Formula, Space group, Method, Formation enthalpy [eV atom⁻¹]
Na2IrN, P-3m1, DFT-r2SCAN, -0.20